DFT results

compound; system; method; remark; result
V_Si near the Si₂N₂O/Si(001) interface; 0.9 Å into the Si from interface 2, at a site bonded to 1 N + 1 O + 2 Si; HISS; "one site in one model; one charge is only metastable; includes a wider rearrangement of the stack; the carrier is trapped on other atoms nearby; the same calculation in HSE06 missed its lab check"; trap energy E_T − E_V for the -1/-2 transition, referenced to the Si valence band 1.73 eV
V_O near the SiO₂/Si(001) interface, model 2; z = 5.2 Å into amorphous SiO₂, with z = 0 at interface 1; hybrid DFT (HSE06); "one site in one model; one charge is only metastable; this method missed its lab check"; "trap energy E_T − E_V for the +2/0 transition, referenced to the Si valence band -0.57 eV; trap energy E_T − E_V for the +1/0 transition, referenced to the Si valence band -1.64 eV"
oxygen vacancy (V_O) in the vicinity of the HfO₂/Si(001) interface; 6.5 Å inside the amorphous HfO₂ layer from interface 1, the top (001) Si face; TASK; "one site in one model; a lower structure may be missing; the same calculation in HSE06 missed its lab check"; trap energy E_T − E_V for the +2/+1 transition, referenced to the Si valence band 0.68 eV
V_Si near the Si₄O₅N₂/Si(001) interface; 0.6 Å on the Si side of interface 2, site with 2 O and 2 Si bonded neighbours; TASK; "one site in one model; one charge is only metastable; includes a wider rearrangement of the stack; the carrier is trapped on other atoms nearby; the same calculation in HSE06 missed its lab check"; trap energy E_T − E_V for the +1/0 transition, referenced to the Si valence band -1.21 eV
O vacancy near the interface of HfO₂ on SiO₂ on Si(001); a-HfO₂ region, 3.6 Å from interface 3 (second interface of SiO₂ with HfO₂), 3-fold coordinated to Hf; TASK; "one site in one model; a metastable level in HSE06; not converged with the cell's size; a lower structure may be missing; the same calculation in HSE06 missed its lab check"; trap energy E_T − E_V for the +2/+1 transition, referenced to the Si valence band 0.63 eV
nitrogen vacancy (V_N) in the vicinity of the Si₃N₄/Si(111) interface; a-Si₃N₄ side, 5.4 Å from interface 1, site with 3 Si nearest neighbors; DFT (r2SCAN); "one site in one model; one charge is only metastable; the defect moves or rebonds away from this site; the same calculation in HSE06 missed its lab check"; trap energy E_T − E_V for the 0/-1 transition, referenced to the Si valence band -0.41 eV
H_i near the interfaces of the Hf₀.₅Zr₀.₅O₂/SiO₂/Si(001) stack; d = 1.3 Å into a-SiO₂ from interface #1, Si(001) (upper face)/SiO₂, CN = 1 (to Si) for q = +1, CN = 1 (to Si) for q = -1; hybrid DFT (HSE06); "one site in one model; its rebonding leaves an atom further out short of a bond; not converged with the cell's size; this method missed its lab check"; "trap energy E_T − E_V for the +1/0 transition, referenced to the Si valence band 0.34 eV; E_C − E_t (+1/0, Si) 0.78 eV; thermodynamic charge-state transition energy (+1/0) measured from the valence band top of amorphous SiO₂ 4.21 eV; trap depth below the conduction band of amorphous SiO₂, +1/0 transition 3.27 eV; thermodynamic charge-state transition energy (+1/0) measured from the valence band top of amorphous Hf₀.₅Zr₀.₅O₂ 3.45 eV; trap depth below the conduction band of amorphous Hf₀.₅Zr₀.₅O₂, +1/0 transition 1.86 eV"
V_Si near the Al₂O₃/Si(001) interface; 3.0 Å into the Si from interface 2, the lower (001) face of Si against Al2O3, at a site bonded to 4 Si; TASK; "one site in one model; one charge is only metastable; includes a wider rearrangement of the stack; not converged with the cell's size; the same calculation in HSE06 missed its lab check"; trap energy E_T − E_V for the -2/-3 transition, referenced to the Si valence band 1.34 eV